Relaxed structures from a DFT study of Re on Ga's site in GaP (F-43m)

They can include metastable forms, forms that only their symmetry keeps from distorting, and reference structures, such as a clean host or a free molecule. Many lattices were held, and may come from another functional. Learned potentials proposed many of the starting structures, and made any amorphous part.

A supercell with the defect (107 Ga, 108 P and 1 Re atoms), relaxed in r2SCAN:
216
Lattice="0 0 16.3558 0 16.3559 0 -16.3559 0 0" pbc="T T T"
Re -16.354 0 0.004
Ga -10.904 0 0
Ga -5.451 0 0
Ga -8.178 2.726 0
Ga -2.725 2.724 0.006
Ga -5.45 5.45 0.001
Ga -10.906 5.45 -0.001
Ga 0 5.451 0
Ga -13.63 8.178 0
Ga -8.178 8.178 0
Ga -2.726 8.178 0
Ga -10.906 10.906 0.001
Ga -5.45 10.906 -0.001
Ga 0 10.904 0
Ga -13.633 13.632 0.006
Ga -8.178 13.63 0
P -15.03 1.324 1.325
P -1.323 15.033 1.325
P -9.541 1.363 1.363
P -4.092 1.364 1.364
P -12.271 4.085 1.363
P -6.815 4.089 1.363
P -1.364 4.092 1.363
P -14.993 6.815 1.363
P -9.542 6.814 1.363
P -4.089 6.815 1.363
P -12.267 9.541 1.363
P -6.814 9.542 1.362
P -1.363 9.54 1.363
P -14.992 12.264 1.364
P -9.541 12.267 1.363
P -4.086 12.271 1.363
P -12.264 14.992 1.363
P -6.815 14.993 1.363
Ga -8.178 0 2.726
Ga -2.724 0.006 2.723
Ga -10.904 2.725 2.725
Ga -5.453 2.727 2.726
Ga -0.006 2.723 2.723
Ga -13.631 5.452 2.725
Ga -8.178 5.452 2.726
Ga -2.726 5.452 2.726
Ga -10.904 8.178 2.725
Ga -5.452 8.178 2.725
Ga 0 8.178 2.726
Ga -13.629 10.903 2.726
Ga -8.178 10.904 2.725
Ga -2.725 10.904 2.725
Ga -16.35 13.631 2.724
Ga -10.904 13.63 2.726
Ga -5.452 13.631 2.725
Ga -13.63 16.35 2.725
P -12.27 1.364 4.085
P -6.815 1.363 4.089
P -1.364 1.363 4.092
P -14.993 4.085 4.085
P -9.542 4.088 4.088
P -4.089 4.089 4.089
P -12.268 6.814 4.088
P -6.815 6.815 4.089
P -1.363 6.815 4.089
P -14.993 9.541 4.089
P -9.541 9.541 4.089
P -4.088 9.542 4.088
P -12.267 12.267 4.089
P -6.815 12.267 4.088
P -1.364 12.27 4.085
P -14.992 14.992 4.092
P -9.541 14.993 4.089
P -4.086 14.993 4.085
Ga -0.001 5.45 5.45
Ga -10.906 -0.001 5.45
Ga -5.45 0.001 5.45
Ga 0 0 5.452
Ga -13.631 2.725 5.452
Ga -8.178 2.726 5.452
Ga -2.727 2.726 5.453
Ga -10.904 5.452 5.452
Ga -5.452 5.452 5.452
Ga -13.63 8.178 5.452
Ga -8.178 8.178 5.452
Ga -2.726 8.178 5.452
Ga -10.904 10.904 5.452
Ga -5.452 10.904 5.452
Ga 0.001 10.906 5.45
Ga -13.63 13.63 5.453
Ga -8.178 13.63 5.452
Ga -2.725 13.631 5.452
P -14.993 1.363 6.815
P -9.542 1.362 6.814
P -4.089 1.363 6.815
P -12.268 4.088 6.814
P -6.815 4.089 6.815
P -1.363 4.089 6.815
P -14.993 6.814 6.814
P -9.541 6.815 6.815
P -4.089 6.815 6.815
P -12.267 9.541 6.815
P -6.815 9.541 6.815
P -1.362 9.542 6.814
P -14.993 12.267 6.815
P -9.541 12.267 6.815
P -4.089 12.267 6.814
P -12.267 14.993 6.815
P -6.814 14.993 6.814
P -1.363 14.993 6.815
Ga -13.63 0 8.178
Ga -8.178 0 8.178
Ga -2.726 0 8.178
Ga -10.904 2.725 8.177
Ga -5.452 2.725 8.179
Ga 0 2.726 8.178
Ga -13.63 5.452 8.178
Ga -8.178 5.452 8.178
Ga -2.726 5.452 8.179
Ga -10.904 8.178 8.178
Ga -5.452 8.178 8.178
Ga 0 8.178 8.178
Ga -13.63 10.904 8.178
Ga -8.178 10.904 8.178
Ga -2.726 10.904 8.177
Ga -10.904 13.63 8.178
Ga -5.452 13.63 8.178
Ga 0 13.63 8.178
P -12.267 1.363 9.541
P -6.813 1.362 9.543
P -1.363 1.363 9.541
P -14.993 4.089 9.541
P -9.541 4.088 9.541
P -4.088 4.088 9.542
P -12.267 6.815 9.541
P -6.815 6.815 9.541
P -1.362 6.814 9.542
P -14.993 9.542 9.542
P -9.541 9.541 9.541
P -4.089 9.541 9.541
P -12.267 12.268 9.542
P -6.815 12.267 9.541
P -1.363 12.267 9.541
P -14.993 14.993 9.54
P -9.542 14.993 9.542
P -4.089 14.993 9.541
Ga -10.906 0.002 10.906
Ga -5.449 -0.001 10.906
Ga 0 0 10.904
Ga -13.63 2.726 10.903
Ga -8.177 2.726 10.904
Ga -2.725 2.725 10.905
Ga 0.001 5.45 10.906
Ga -10.904 5.452 10.904
Ga -5.451 5.451 10.904
Ga -13.63 8.178 10.904
Ga -8.178 8.178 10.904
Ga -2.725 8.177 10.904
Ga -10.904 10.904 10.904
Ga -5.452 10.904 10.904
Ga -0.001 10.906 10.906
Ga -13.631 13.631 10.904
Ga -8.178 13.631 10.904
Ga -2.727 13.63 10.903
P -14.993 1.364 12.265
P -9.54 1.363 12.267
P -4.084 1.363 12.272
P -12.267 4.089 12.267
P -6.814 4.088 12.268
P -1.363 4.085 12.271
P -14.993 6.815 12.267
P -9.541 6.815 12.267
P -4.088 6.814 12.268
P -12.268 9.542 12.267
P -6.815 9.541 12.267
P -1.363 9.541 12.267
P -14.993 12.271 12.27
P -9.542 12.268 12.267
P -4.089 12.267 12.267
P -12.271 14.993 12.271
P -6.815 14.993 12.267
P -1.363 14.991 12.264
Ga -13.633 0.006 13.633
Ga -8.178 0 13.63
Ga -16.35 2.723 13.633
Ga -10.903 2.726 13.629
Ga -5.451 2.725 13.631
Ga -13.629 5.452 13.629
Ga -8.177 5.452 13.63
Ga -2.725 5.451 13.631
Ga -10.904 8.179 13.63
Ga -5.452 8.177 13.63
Ga 0 8.178 13.63
Ga -13.631 10.904 13.631
Ga -8.178 10.904 13.63
Ga -2.726 10.903 13.629
Ga -10.904 13.631 13.631
Ga -5.452 13.629 13.63
Ga -0.006 13.632 13.633
Ga -2.722 16.349 13.634
P -1.323 1.325 15.036
P -12.264 1.363 14.992
P -6.815 1.363 14.993
P -14.991 4.092 14.992
P -9.541 4.089 14.993
P -4.085 4.085 14.992
P -12.267 6.815 14.992
P -6.814 6.814 14.994
P -1.362 6.815 14.993
P -14.993 9.541 14.993
P -9.542 9.542 14.994
P -4.089 9.541 14.993
P -12.271 12.271 14.992
P -6.815 12.267 14.993
P -1.364 12.264 14.991
P -15.034 15.033 15.033
P -9.541 14.993 14.993
P -4.091 14.992 14.992
Ga -13.632 2.723 16.349
Ga -2.722 13.631 16.35
